Calculated properties

Cr1 Ti2 [I4/mmm] by DFT-HSE06 (remark: doubtful: it includes the strain energy of another functional's geometry) -> ΔE_f 0.41 eV atom⁻¹
Hg3Al2Se6 [R3] by DFT-r2SCAN -> ΔE_f -0.57 eV atom⁻¹
Fe5InAl4 [P4/mmm] by SevenNet-l3i5 (machine-learned potential) -> VRH shear modulus G 80.73 GPa, E_Hill 211.2 GPa, C11 257.6 GPa, C12 136.8 GPa, C13 152.9 GPa, C33 251.1 GPa
Ag2 Ga1 La4 Mg1 [R-3m] by PET-OMat-S (machine-learned potential) -> C44 5.94 GPa, Voigt-Reuss-Hill Poisson ratio ν_VRH 0.400, polycrystalline P-wave velocity 3.023 km s⁻¹, transverse wave speed c_T in a polycrystalline solid 1.234 km s⁻¹, Debye temperature from elastic constants 135.9 K